DFT results

| Compound | Case | Method | Remark | Result |
|---|---|---|---|---|
| Al(CH$_{3}$)$_{2}$Cl adsorbed on the Cl-precovered (7.5 nm⁻²), Al/Ni-terminated NiAl(110) surface | supercell area of 0.94 nm² | optB88-vdW//rev-vdW-DF2 | the same calculation in rev-vdW-DF2 missed its lab check on clean surfaces; the layer rearranges into a higher form than its reference, and a lower one may exist; an adsorbed state may be short-lived | adsorption energy (negative values indicate binding) -0.32 eV; weakening of adsorption relative to the clean surface (positive if weaker) 0.89 eV |
| CH3 adsorbed on Ru(0001) precovered with 2.5 acac per nm² | 1.59 nm² cell, acac: acetylacetonate | optB88-vdW//rev-vdW-DF2 | the same calculation in rev-vdW-DF2 missed its lab check on clean surfaces | adsorption energy (negative values indicate binding) -2.30 eV |
| Al(acac)(CH3)2 adsorbed on Al/Cu-terminated η2-CuAl(001) (axes b < c < a) | acac: acetylacetonate | RPBE//rev-vdW-DF2 | the same calculation in rev-vdW-DF2 missed its lab check | adsorption energy (negative values indicate binding) -0.32 eV; ΔE$_{form}$ (ref. Al(s), CH$_{4}$(g), H$_{2}$O(g), H$_{2}$(g)) 5.47 eV |
| SiH$_{3}$CH$_{3}$/PtSi(011) (b < a < c setting, Si-terminated) with 17.7 Pt/nm² preadsorbed | supercell area of 1.58 nm² | RPBE//rev-vdW-DF2 | the same calculation in rev-vdW-DF2 missed its lab check on clean surfaces; an adsorbed state may be short-lived; it may split as it lands | adsorption energy (negative values indicate binding) 0.21 eV; weakening of adsorption relative to the clean surface (positive if weaker) 0.05 eV |
| Al(CH$_{3}$)ClI on Al/Cu-terminated θ-CuAl$_{2}$(101) | - | optB88-vdW//rev-vdW-DF2 | the same calculation in rev-vdW-DF2 missed its lab check | adsorption energy (negative values indicate binding) -1.60 eV; energy of formation from Al(s), CH$_{4}$(g), HCl(g), HI(g) and H$_{2}$(g) -3.24 eV |
| Zr(NMe2)4 adsorbed on Ge(100)-(2×1), with one OH and one H on each dimer, and every OH on the same side of the row | non-dissociative adsorption, θ = 0.78 nm⁻² | rev-vdW-DF2//r2SCAN+rVV10 | not checked against measurements; at best metastable, as a reacted form is lower in r2SCAN+rVV10 | E$_{ads}$ (negative for stable adsorption) -1.16 eV |
| CH$_{3}$OH adsorbate on Rh(111) predosed with 1.3 hfac per square nanometre | 1.57 nm² cell, hfac: hexafluoroacetylacetonate | optB88-vdW//rev-vdW-DF2 | the same calculation in rev-vdW-DF2 missed its lab check on clean surfaces | adsorption energy (negative values indicate binding) -1.23 eV |
| W(NtBu)2(NMe2)2 adsorbed on Si(100)-(2×1), with one F on each dimer atom | non-dissociative adsorption, θ = 0.42 nm⁻² | HSE06-D3//r2SCAN+rVV10 | not checked against measurements; at best metastable, as a reacted form is lower in r2SCAN+rVV10 | E$_{ads}$ (negative for stable adsorption) -1.00 eV |
| Al(N(CH3)2)2(CH3O) adsorbed on Al-terminated D023-ZrAl3(110) | - | r2SCAN+rVV10//rev-vdW-DF2 | the same calculation in rev-vdW-DF2 missed its lab check | adsorption energy (negative values indicate binding) -3.66 eV; energy of formation from Al(s), CH$_{4}$(g), NH$_{3}$(g), H$_{2}$O(g) and H$_{2}$(g) 0.69 eV |
| CH$_{3}$CH(CH$_{3}$)OH on Cp-precovered Ir(111) (1.9 Cp/nm²) | supercell area of 1.61 nm² | rev-vdW-DF2 | this method missed its lab check on clean surfaces; the layer has a lower arrangement that the search missed | adsorption energy (negative values indicate binding) -0.68 eV |
| Co(Me-amd)2 adsorbed on Co/Si-terminated CoSi(100) precovered with 10.2 H per nm² | 1.56 nm² cell, Me-amd: N,N'-dimethylacetamidinate | r2SCAN+rVV10//rev-vdW-DF2 | the same calculation in rev-vdW-DF2 missed its lab check on clean surfaces; the energy of spin polarization is rev-vdW-DF2's; the slab's lower magnetic state isn't used; may be bound too weakly, as this method favours another spin | adsorption energy (negative values indicate binding) -3.24 eV; weakening of adsorption relative to the clean surface (positive if weaker) 1.73 eV |
| SiHCl$_{3}$ on Ni/Si-terminated NiSi(111) in the presence of preadsorbed CO (8.6 × 10¹⁴ cm⁻²) | supercell area of 1.16 nm² | r2SCAN+rVV10//rev-vdW-DF2 | the same calculation in rev-vdW-DF2 missed its lab check on clean surfaces; the surface itself rearranges | adsorption energy (negative values indicate binding) -0.42 eV; weakening of adsorption relative to the clean surface (positive if weaker) 0.00 eV |
| hexafluoroacetylacetone (enol) adsorbed on α-cristobalite SiO2(101) with 4.9 F per nm² | non-dissociative adsorption, θ = 0.61 nm⁻² | ωB97M-V//r2SCAN+rVV10 | not checked against measurements | E$_{ads}$ (negative for stable adsorption) -0.54 eV |
| HCOOH on C$_{6}$H$_{6}$-precovered Mo(321) (1.2 C$_{6}$H$_{6}$/nm²) | supercell area of 1.67 nm² | RPBE//rev-vdW-DF2 | the same calculation in rev-vdW-DF2 missed its lab check on clean surfaces | adsorption energy (negative values indicate binding) -1.07 eV |
| Ta(NMe2)5 adsorbed on bare hexagonal La2O3(0001) | coverage 0.83 per nm², intact | HSE06-D3//r2SCAN+rVV10 | not checked against measurements | E$_{ads}$ (negative for stable adsorption) -1.91 eV |
| C$_{2}$H$_{4}$ on hydroxylated m-HfO$_{2}$ ($\bar{1}$11) with 2.3 on-top OH, 2.3 bridging OH and 2.3 co-adsorbed H$_{2}$O molecules per nm² | non-dissociative adsorption, θ = 0.76 nm⁻² | ωB97M-V//r2SCAN+rVV10 | not checked against measurements | E$_{ads}$ (negative for stable adsorption) -0.47 eV |
| WF$_{6}$ on the clean zb-ZnS(110) surface | non-dissociative adsorption, θ = 0.82 nm⁻² | r2SCAN+rVV10 | this method missed its lab check | E$_{ads}$ (negative for stable adsorption) -0.46 eV |
| MoOBr$_{4}$* on Si-terminated Mo$_{5}$Si$_{3}$(110) | - | rev-vdW-DF2 | this method missed its lab check | adsorption energy (negative values indicate binding) -3.86 eV; ΔE$_{form}$ (ref. Mo(s), HBr(g), H$_{2}$O(g), H$_{2}$(g)) -4.90 eV |
| C$_{2}$H$_{4}$ on fluorinated monoclinic ZrO$_{2}$($\bar{1}$11) with 18.0 F/nm² | non-dissociative adsorption, θ = 0.75 nm⁻² | rev-vdW-DF2//r2SCAN+rVV10 | not checked against measurements; the surface is metastable, as it has a lower form | E$_{ads}$ (negative for stable adsorption) -0.34 eV |
| AlH$_{2}$F* on Al-terminated Ni$_{2}$Al$_{3}$(10$\bar{1}$1) | - | rev-vdW-DF2 | this method missed its lab check | adsorption energy (negative values indicate binding) -2.28 eV; E$_{form}$ (ref. Al(s), HF(g), H$_{2}$(g)) -2.72 eV |
| aniline adsorbed on AlN(10-10), with one NH2 on each top Al and one H on each top N | non-dissociative adsorption, θ = 1.08 nm⁻² | ωB97M-V//r2SCAN+rVV10 | not checked against measurements | E$_{ads}$ (negative for stable adsorption) -0.65 eV |
| NiCp(NO) adsorbed on Si-terminated NiSi2(111) precovered with 7.8 Cl per nm² | supercell area of 1.15 nm² | r2SCAN+rVV10//rev-vdW-DF2 | the same calculation in rev-vdW-DF2 missed its lab check on clean surfaces; an adsorbed state may be short-lived | adsorption energy (negative values indicate binding) -0.37 eV |
| WCl$_{5}$ adsorption on clean Ia-3 In$_{2}$O$_{3}$(111) | non-dissociative adsorption, θ = 0.56 nm⁻² | RPBE-D3//r2SCAN+rVV10 | not checked against measurements; the gap nearly closes, so it's sensitive to the cell and method; at best metastable, as a reacted form is lower in r2SCAN+rVV10 | E$_{ads}$ (negative for stable adsorption) -2.55 eV |
| HfCp(NMe2)3 adsorbed on bare GaAs(110) | non-dissociative adsorption, θ = 0.74 nm⁻² | ωB97M-V//r2SCAN+rVV10 | the same calculation in r2SCAN+rVV10 missed its lab check | E$_{ads}$ (negative for stable adsorption) -1.62 eV |
| CH3 adsorbed on Ru/Si-terminated CsCl-type RuSi(110) precovered with 6.2 CO per nm² | supercell area of 0.97 nm² | optB88-vdW//rev-vdW-DF2 | the same calculation in rev-vdW-DF2 missed its lab check on clean surfaces; the surface itself rearranges | adsorption energy (negative values indicate binding) -2.19 eV; weakening of adsorption relative to the clean surface (positive if weaker) -0.39 eV |
| O$_{2}$ adsorbed at the bare (100) facet of TiC | non-dissociative adsorption, θ = 0.82 nm⁻² | vdW-DF2 | the same calculation in r2SCAN+rVV10 missed its lab check; at best metastable, as a reacted form is lower in r2SCAN+rVV10 | E$_{ads}$ (negative for stable adsorption) -1.21 eV |
| CO precursor or reactant on an unpassivated α-Al$_{2}$O$_{3}$(1$\bar{1}$02) surface | non-dissociative adsorption, θ = 0.82 nm⁻² | ωB97M-V//r2SCAN+rVV10 | - | E$_{ads}$ (negative for stable adsorption) -0.62 eV |
| O2 adsorbed on bare GaSb(110) | coverage 0.63 per nm², intact | RPBE-D3//r2SCAN+rVV10 | the same calculation in r2SCAN+rVV10 missed its lab check; a bond of the surface opens | E$_{ads}$ (negative for stable adsorption) -1.23 eV |
| SiH$_{3}$N(CH$_{3}$)$_{2}$_ad on the Si termination of tetragonal MoSi$_{2}$(112) already bearing Mo adatoms at an areal density of 19.4 nm⁻² | supercell area of 1.24 nm² | r2SCAN+rVV10//rev-vdW-DF2 | the same calculation in rev-vdW-DF2 missed its lab check on clean surfaces; the surface itself rearranges; the layer rearranges into a lower form than its reference; an adsorbed state may be short-lived; it may split as it lands | adsorption energy (negative values indicate binding) -4.06 eV |
| adsorbed H$_{2}$ on the silicon-terminated (111) surface of C54-phase TiSi$_{2}$ already bearing 17.6 hydrogen adatoms per square nanometer | supercell area of 1.36 nm² | optB88-vdW//rev-vdW-DF2 | the same calculation in rev-vdW-DF2 missed its lab check on clean surfaces; the surface itself rearranges; the layer has a lower arrangement that the search missed; the search may have missed a lower arrangement of the layer; may include a further rebuilding of the surface | adsorption energy (negative values indicate binding) -0.07 eV; weakening of adsorption relative to the clean surface (positive if weaker) 0.00 eV |
| CH$_{3}$ adsorbate on tetragonal WSi$_{2}$(112) (Si termination) precovered with N(CH$_{3}$)$_{2}$ at 4.0 nm⁻² | supercell area of 1.24 nm² | rev-vdW-DF2 | this method missed its lab check on clean surfaces | adsorption energy (negative values indicate binding) -2.53 eV; weakening of adsorption relative to the clean surface (positive if weaker) 0.37 eV |
| AlH3 adsorbed on Al/Ru-terminated RuAl(110) | - | RPBE//rev-vdW-DF2 | the same calculation in rev-vdW-DF2 missed its lab check | adsorption energy (negative values indicate binding) -3.39 eV; E$_{f}$ relative to Al(s) and H$_{2}$(g) -2.09 eV |